{"compound": "titanium vanadium molybdenum nitride (TiVMo2N4)", "space_group": "P3m1, no. 156", "method": "HSEsol+SOC", "computed E_gap [eV]": 0.00}
{"compound": "tantalum vanadium boride (TaVB3)", "space_group": "Cmcm, no. 63", "system": "(001) slab, 9.1 Å thick", "method": "HSE06", "computed E_gap [eV]": 0.00}
{"compound": "Rh5Zn4Si", "space_group": "P4/mmm", "system": "(110) surface, 8.3 Å film", "method": "HSE06", "computed E_gap [eV]": 0.00}
{"compound": "Ti3Ir2PdZnIn2", "space_group": "Amm2, no. 38", "method": "PBEsol", "computed E_gap [eV]": 0.00}
{"compound": "magnesium ruthenium cobalt germanide (MgRuCoGe)", "space_group": "F-43m, no. 216", "method": "HSE06", "computed E_gap [eV]": 0.00}
{"compound": "Pt5In intermetallic", "space_group": "C2/m, no. 12", "method": "HSEsol", "computed E_gap [eV]": 0.00}
{"compound": "RbIF", "space_group": "I4/mmm, no. 139", "method": "OFR2", "computed E_gap [eV]": 1.50}
{"compound": "Rh3Pb intermetallic", "space_group": "Fmmm, no. 69", "method": "HSE06", "computed E_gap [eV]": 0.00}
{"compound": "hafnium tantalum nickel silicide (HfTaNiSi2)", "space_group": "C2/m, no. 12", "system": "(010) slab, 3.8 Å thick", "method": "r2SCAN", "computed E_gap [eV]": 0.00}
{"compound": "YMn2Ga4 intermetallic", "space_group": "I4/mmm, no. 139", "system": "(101) slab, 12.1 Å thick", "method": "r2SCAN+rVV10", "computed E_gap [eV]": 0.00}
{"compound": "SbGaTe3", "space_group": "P21/m, no. 11", "system": "2D sheet, 2-layer", "method": "rVV10", "remark": "doubtful: the gap is so narrow that the bands may be crossed or inverted", "computed E_gap [eV]": 0.06}
{"compound": "scandium aluminum silicide (ScAl2Si)", "space_group": "I-4m2, no. 119", "system": "(100) slab, 5.8 Å thick", "method": "HISS", "computed E_gap [eV]": 0.00}
{"compound": "cobalt gallium selenide (Co4GaSe8)", "space_group": "F-43m, no. 216", "system": "(001) slab, 10.0 Å thick", "method": "HSE06", "computed E_gap [eV]": 0.00}
{"compound": "zirconium tin sulfide (ZrSn2S6)", "space_group": "P-31m, no. 162", "method": "mTASK", "computed E_gap [eV]": 1.71}
{"compound": "K2CdGeSe3S", "space_group": "Cm", "method": "mTASK", "computed E_gap [eV]": 3.30}
{"compound": "barium vanadium fluoride (BaVF6)", "space_group": "R-3m, no. 166", "system": "(11-20) slab, 7.4 Å thick", "method": "HSE06", "computed E_gap [eV]": 3.31}
{"compound": "Cu2ZnGeS2TeSe", "space_group": "P1, no. 1", "method": "r2SCAN", "computed E_gap [eV]": 0.31}
{"compound": "hafnium tantalum vanadium carbide (Hf2Ta3VC6)", "space_group": "C2/m, no. 12", "system": "(100) slab, 14.1 Å thick", "method": "HSE06", "computed E_gap [eV]": 0.00}
{"compound": "FePt4Zn intermetallic", "space_group": "P4/mmm, no. 123", "method": "HSE06", "computed E_gap [eV]": 0.00}
{"compound": "Pt4AgCu5 intermetallic", "space_group": "P4/mmm, no. 123", "system": "(101) slab, 5.4 Å thick", "method": "LDA", "computed E_gap [eV]": 0.00}
{"compound": "Co8Ni2Pt intermetallic", "space_group": "C2/m, no. 12", "method": "r2SCAN", "computed E_gap [eV]": 0.00}
{"compound": "VPt3 intermetallic", "space_group": "P21/m, no. 11", "system": "(100) slab, 9.4 Å thick", "method": "HSE06", "computed E_gap [eV]": 0.00}
{"compound": "K4H3F", "space_group": "I4/mmm, no. 139", "system": "(100) slab, 11.0 Å thick", "method": "r2SCAN", "computed E_gap [eV]": 3.58}
{"compound": "cesium iron fluoride (Cs2FeF4)", "space_group": "I4/mmm, no. 139", "method": "PBE0", "computed E_gap [eV]": 4.36}
{"compound": "Zn2Ge2TeSe", "space_group": "Pm, no. 6", "method": "PBEsol", "computed E_gap [eV]": 0.00}
{"compound": "hafnium niobium tungsten nitride (HfNb2WN4)", "space_group": "P-6m2, no. 187", "method": "r2SCAN", "computed E_gap [eV]": 0.00}
{"compound": "YPdGa intermetallic", "space_group": "Pnma, no. 62", "method": "HSE06", "computed E_gap [eV]": 0.00}
{"compound": "IrSn2 intermetallic", "space_group": "Fm-3m, no. 225", "system": "(311) slab, 7.7 Å thick", "method": "HSE06", "computed E_gap [eV]": 0.00, "lab value": "bulk IrSn2 (Fm-3m): band gap 0 eV (a metal, no gap)"}
{"compound": "MoTe2", "space_group": "P21/m", "system": "sheet, 2 layers", "method": "r2SCAN+D3(BJ)", "computed E_gap [eV]": 0.00, "lab value": "MoTe2 (1T', P21/m): optical gap 0.06 eV (monolayer, mechanically exfoliated, approximate, FTIR absorption)"}
{"compound": "SnGeSe2S", "space_group": "P21, no. 4", "method": "HSE12s", "computed E_gap [eV]": 1.67}
{"compound": "LaNiBi intermetallic", "space_group": "F-43m, no. 216", "system": "(110) slab, 11.7 Å thick", "method": "HSE06", "computed E_gap [eV]": 0.42}
{"compound": "barium gold germanide (BaAuGe)", "system": "(11-20) thin film, thickness ≈ 9 Å, indices referred to the ordered cell, Ca substituted for the outermost Ba", "method": "HSE06", "computed E_gap [eV]": 0.00}